* tetragonal Pd4Au3Al [I4/mmm, no. 139]: r2SCAN G-modulus 44 GPa, Young's modulus 120 GPa